First-principles data

At the BEEF-vdW on rescaled rev-vdW-DF2 geometries level, Nb in place of one Ni atom in the top plane of the ferromagnetic Ni(111) surface (remark: the same calculation in rev-vdW-DF2 missed its lab check on pure metals) shows a substitution energy (Nb taken from solid Nb, Ni returned to ferromagnetic solid Ni) of -0.44 eV and a segregation energy (from the like site 4.0 Å deep, negative if this site is favored) of 0.21 eV.
According to r²SCAN+rVV10 on rescaled rev-vdW-DF2 geometries, Zr_Ta in ε-TaN(10-11) (N termination, site depth 3.7 Å) (remark: the same calculation in rev-vdW-DF2 missed its lab check on pure metals) has a substitution energy (Zr taken from solid Zr, Ta returned to solid Ta) of -1.16 eV.
According to PBEsol on r²SCAN geometries, an Mg atom occupying an W site in amorphous Ru46W28N26 (average over sites) (remark: not checked against measurements; a learned potential made the glass; only 2 sites gave a value) has a substitution energy (against bulk Mg and bulk W) of 0.18 eV.
At the rev-vdW-DF2 level, Nb_W in W(100) (site depth 1.5 Å) (remark: this method missed its lab check on pure metals) shows a substitution energy (Nb taken from solid Nb, W returned to solid W) of -0.19 eV and a segregation energy (from the like site 4.6 Å deep, negative if this site is favored) of -0.02 eV.
At the r²SCAN+rVV10 on rescaled rev-vdW-DF2 geometries level, Rh in place of one Si atom 0.4 Å below the Si-terminated ZrSi2(021) surface (axes c < a < b, Rh relaxes off the site) (remark: the same calculation in rev-vdW-DF2 missed its lab check on pure metals) shows a substitution energy (Rh taken from solid Rh, Si returned to solid Si) of -1.37 eV and a segregation energy (from the like site 5.3 Å deep, negative if this site is favored) of -1.64 eV.
According to rev-vdW-DF2, Sc_Pt in Pt(111) (site depth 2.3 Å) (remark: this method missed its lab check on pure metals) has a substitution energy (Sc taken from solid Sc, Pt returned to solid Pt) of -4.66 eV and a segregation energy (from the like site 4.6 Å deep, negative if this site is favored) of -0.38 eV.
According to rev-vdW-DF2, Rh in place of one Pd atom 2.3 Å below the Pd(111) surface (remark: this method missed its lab check on pure metals) has a substitution energy (Rh taken from solid Rh, Pd returned to solid Pd) of 0.28 eV and a segregation energy (from the like site 4.5 Å deep, negative if this site is favored) of 0.01 eV.
At the rev-vdW-DF2 level, Sc substituting for one Ni atom at a depth of 4.0 Å in Ni/Si-terminated NiSi(111) (unit cell with b < a < c) (remark: this method missed its lab check on pure metals; metastable, as a structure with a displaced host atom lies lower) shows a substitution energy (Sc taken from solid Sc, Ni returned to ferromagnetic solid Ni) of 1.72 eV.
At the r²SCAN+rVV10 on rescaled rev-vdW-DF2 geometries level, Rh in place of one Si atom 0.3 Å below the Si-terminated C49-TiSi2(021) surface (axes a < c < b) (remark: the same calculation in rev-vdW-DF2 missed its lab check on pure metals; the real surface would probably be partly covered by its own adatoms) shows a substitution energy (Rh taken from solid Rh, Si returned to solid Si) of -0.19 eV and a segregation energy (from the like site 5.1 Å deep, negative if this site is favored) of -0.22 eV.
According to r2SCAN, an In atom occupying an Ta site in amorphous TaB2 (average over sites) (remark: not checked against measurements; a learned potential made the glass) has a substitution energy (against bulk In and bulk Ta) of 3.99 eV.
At the PBEsol on r²SCAN geometries level, an La atom occupying an Ta site in amorphous Ta39Al14N47 (average over sites) (remark: not checked against measurements; a learned potential made the glass) shows a substitution energy (against bulk La and bulk Ta) of 0.89 eV.
At the RPBE on r²SCAN geometries level, an Pd atom occupying an Ru site in amorphous Ru50Ti50 (average over sites) (remark: not checked against measurements; a learned potential made the glass) shows a substitution energy (against bulk Pd and bulk Ru) of -0.18 eV.
According to BEEF-vdW on rescaled rev-vdW-DF2 geometries, Rh in place of one Nb atom 3.3 Å below the Si-terminated NbSi2(10-12) surface (remark: the same calculation in rev-vdW-DF2 missed its lab check on pure metals) has a substitution energy (Rh taken from solid Rh, Nb returned to solid Nb) of 0.53 eV and a segregation energy (from the like site 4.1 Å deep, negative if this site is favored) of -0.33 eV.
According to r2SCAN, an Zn atom occupying an Zr site in amorphous Zr41Si11N48 (average over sites) (remark: not checked against measurements; a learned potential made the glass) has a substitution energy (against bulk Zn and bulk Zr) of 3.13 eV.
At the RPBE on rescaled rev-vdW-DF2 geometries level, H in place of one Ti atom 4.2 Å below the TiN(100) surface (H sits at the side of the vacancy, whose formation is included) (remark: the same calculation in rev-vdW-DF2 missed its lab check on pure metals; run without spin, though it may be magnetic) shows a substitution energy (H taken from gaseous ½ H2, Ti returned to solid Ti) of 3.44 eV.
According to RPBE on rescaled rev-vdW-DF2 geometries, H substituting for one Mo atom at a depth of 1.7 Å in Si-terminated hexagonal MoSi2(10-11) (including vacancy formation, with H sitting at the side of the vacancy) (remark: the same calculation in rev-vdW-DF2 missed its lab check on pure metals; metastable, as the impurity lies lower away from the site) has a substitution energy (H taken from gaseous ½ H2, Mo returned to solid Mo) of 2.54 eV and a segregation energy (from the like site 4.6 Å deep, negative if this site is favored) of -1.00 eV.
According to r2SCAN, an B atom occupying an Zr site in amorphous Cu50Zr50 (average over sites) (remark: not checked against measurements; a learned potential made the glass; only 1 site gave a value) has a substitution energy (against bulk B and bulk Zr) of 1.00 eV.
According to BEEF-vdW on rescaled rev-vdW-DF2 geometries, Pd_Al in RhAl(110) (top surface layer, Al/Rh-terminated) (remark: the same calculation in rev-vdW-DF2 missed its lab check on pure metals) has a substitution energy (Pd taken from solid Pd, Al returned to solid Al) of 1.70 eV and a segregation energy (from the like site 4.3 Å deep, negative if this site is favored) of -0.73 eV.
According to RPBE on r²SCAN geometries, an In atom occupying an Ta site in amorphous Ta50C25N25 (average over sites) (remark: not checked against measurements; a learned potential made the glass) has a substitution energy (against bulk In and bulk Ta) of 3.21 eV.
According to r²SCAN+rVV10 on rescaled rev-vdW-DF2 geometries, one Ti atom occupying the Si lattice site 3.4 Å below the Si/Ti-terminated (210) face of TiSi (b shortest, a longest axis (b < c < a)) (remark: the same calculation in rev-vdW-DF2 missed its lab check on pure metals) has a substitution energy (Ti taken from solid Ti, Si returned to solid Si) of 2.93 eV and a segregation energy (from the like site 5.0 Å deep, negative if this site is favored) of 0.07 eV.
According to RPBE on r²SCAN geometries, an Bi atom occupying an Ru site in amorphous Ru50Zr50 (average over sites) (remark: not checked against measurements; a learned potential made the glass) has a substitution energy (against bulk Bi and bulk Ru) of 0.78 eV.
At the RPBE on r²SCAN geometries level, an Pd atom occupying an Ru site in amorphous Ru50Zr50 (average over sites) (remark: not checked against measurements; a learned potential made the glass) shows a substitution energy (against bulk Pd and bulk Ru) of -0.59 eV.
At the RPBE on rescaled rev-vdW-DF2 geometries level, Co_Ru in Ru(10-11) (site depth 0.3 Å) (remark: the same calculation in rev-vdW-DF2 missed its lab check on pure metals) shows a substitution energy (Co taken from ferromagnetic solid Co, Ru returned to solid Ru) of 0.06 eV.
According to r²SCAN+rVV10 on rescaled rev-vdW-DF2 geometries, Rh substituting for one Si atom at a depth of 5.1 Å in Si/Ti-terminated Ti5Si3(0001) (remark: the same calculation in rev-vdW-DF2 missed its lab check on pure metals; the slab may have a lower magnetic state) has a substitution energy (Rh taken from solid Rh, Si returned to solid Si) of 1.20 eV.
According to BEEF-vdW on rescaled rev-vdW-DF2 geometries, Nb_Si in IrSi(011) (Si termination, depth 2.7 Å) (unit cell with b < a < c) (remark: the same calculation in rev-vdW-DF2 missed its lab check on pure metals; a whole plane shifted sideways, so it may depend on the slab's size) has a substitution energy (Nb taken from solid Nb, Si returned to solid Si) of 0.84 eV.
At the BEEF-vdW on rescaled rev-vdW-DF2 geometries level, Nb in place of one Mo atom 4.6 Å below the Mo(100) surface (remark: the same calculation in rev-vdW-DF2 missed its lab check on pure metals) shows a substitution energy (Nb taken from solid Nb, Mo returned to solid Mo) of -0.21 eV.
According to rev-vdW-DF2, In in place of one Si atom 1.9 Å below the Co/Si-terminated CoSi2(110) surface (remark: this method missed its lab check on pure metals) has a substitution energy (In taken from gaseous InH3 minus 3/2 H2, Si returned to solid Si) of -0.19 eV and a segregation energy (from the like site 3.8 Å deep, negative if this site is favored) of 0.02 eV.
At the PBEsol on r²SCAN geometries level, an Bi atom occupying an Ta site in amorphous Ru50Ta50 (average over sites) (remark: not checked against measurements; a learned potential made the glass; only 2 sites gave a value) shows a substitution energy (against bulk Bi and bulk Ta) of 1.74 eV.
At the RPBE on rescaled rev-vdW-DF2 geometries level, Zn in place of one Ti atom in the top plane of the Ti(0001) surface (remark: the same calculation in rev-vdW-DF2 missed its lab check on pure metals; magnetic, but relaxed without spin) shows a substitution energy (Zn taken from solid Zn, Ti returned to solid Ti) of -0.85 eV and a segregation energy (from the like site 4.5 Å deep, negative if this site is favored) of -0.53 eV.
According to RPBE on rescaled rev-vdW-DF2 geometries, Nb_Al in RuAl(110) (top surface layer, Al/Ru-terminated) (remark: the same calculation in rev-vdW-DF2 missed its lab check on pure metals) has a substitution energy (Nb taken from solid Nb, Al returned to solid Al) of 0.12 eV and a segregation energy (from the like site 4.2 Å deep, negative if this site is favored) of 0.31 eV.
At the r2SCAN level, an Ti atom occupying an Ru site in amorphous Ru50Zr50 (average over sites) (remark: not checked against measurements; a learned potential made the glass) shows a substitution energy (against bulk Ti and bulk Ru) of 0.50 eV.
According to RPBE on r²SCAN geometries, an Be atom occupying an Nb site in amorphous Ni60Nb40 (average over sites) (remark: not checked against measurements; a learned potential made the glass; only 2 sites gave a value) has a substitution energy (against bulk Be and bulk Nb) of 0.69 eV.